Computed values

| compound | symmetry | case | method | remark | result |
|---|---|---|---|---|---|
| Ti2Ta2NbCo5 | P4/mmm | - | PBEsol | - | density of states within about 0.2 eV of the Fermi level 1.145 states/eV per atom |
| B2 AlRu | Pm-3m | - | revPBE | - | density of states within about 0.2 eV of the Fermi level 0.813 states/eV per atom; mean Fermi velocity 5.449 10⁵ m/s |
| orthorhombic WNb | Cmme | - | PBEsol | - | density of states within about 0.2 eV of the Fermi level 0.613 states/eV per atom |
| Ni4SiGe3 | Pm | +1.5% uniaxial strain along [100] | PBE | - | density of states within about 0.2 eV of the Fermi level 0.291 states/eV per atom; energy relative to the unstrained cell 1.366 meV/atom; uniaxial stress, positive in tension 1.940 GPa |
| TiMo3N2 | Imm2 | +2% biaxial strain in the (001) plane | LDA | - | density of states within about 0.2 eV of the Fermi level 0.443 states/eV per atom; energy relative to the unstrained cell 17.77 meV/atom; mean in-plane stress, positive in tension 11.66 GPa |
| tetragonal Al₅CoW₂ | P4/mmm | +0.5% uniaxial deformation along [100] | LAK | - | density of states within about 0.2 eV of the Fermi level 0.261 states/eV per atom; spin polarisation near the Fermi level -63.00 %; largest spin moment on one atom 1.842 μB |
| monoclinic PdNi | C2/m | - | AM05 | - | density of states within about 0.2 eV of the Fermi level 1.650 states/eV per atom; mean Fermi velocity 2.234 10⁵ m/s; spin polarisation near the Fermi level -79.13 %; largest spin moment on one atom 0.811 μB |
| cubic CoTi | Pm-3m | P = 4 GPa | WC | doubtful | density of states within about 0.2 eV of the Fermi level 1.110 states/eV per atom; spin polarisation near the Fermi level 8.78 %; largest spin moment on one atom 0.658 μB |
| tetragonal HfTi₂BaO₆ | P4/mmm | P = 4 GPa | PBEsol | - | density of states within about 0.2 eV of the Fermi level 0.447 states/eV per atom |
| trigonal WHfCN | P3m1 | - | revPBE | - | density of states within about 0.2 eV of the Fermi level 0.366 states/eV per atom; mean Fermi velocity 3.628 10⁵ m/s |
| cubic PtLu₂Li | Fm-3m | at the lattice parameters of LiSc₂Pt | LDA | - | density of states within about 0.2 eV of the Fermi level 0.634 states/eV per atom; mean Fermi velocity 3.112 10⁵ m/s |
| trigonal Hf₃CN₂ | P-3m1 | uniaxial [0001] strain of +2%, laterally clamped | PBE | - | density of states within about 0.2 eV of the Fermi level 0.265 states/eV per atom |